crystal	symmetry	system	functional	remark	result
YAuSn	P63mc	r2SCAN structure	HSE06 + Boltzmann transport with a constant relaxation time	the same calculation in r2SCAN missed its lab check on Hall coefficients for a constant mean free path; the mean Hall coefficient's sign depends on the scattering that is assumed	ordinary low-field Hall coefficient RH for B ∥ a at 295 K (negative for electrons) 131 ×10⁻¹⁰ m³/C; weak-field ordinary Hall constant at 295 K for a c-axis field (positive if hole-like) 193 ×10⁻¹⁰ m³/C; orientation-averaged normal Hall coefficient at 295 K (low field, negative for n-type conduction) 151 ×10⁻¹⁰ m³/C
hydroxylated α-cristobalite SiO2(101) with 4.9 single silanols per nm²	-	reaction O-Hf(C5H5)(NMe2)2* + H → O-Hf(C5H5)(NMe2)* + HNMe2 (ligand's removal by a hydrogen atom; following O-H* + HfCp(NMe2)3 → O-Hf(C5H5)(NMe2)2* + HNMe2; the grafted Hf is bonded to one O of the surface), 1.63 nm² cell	r2SCAN+rVV10	-	ZPE contribution to the saddle-point energy relative to the separated reactants 0.14 eV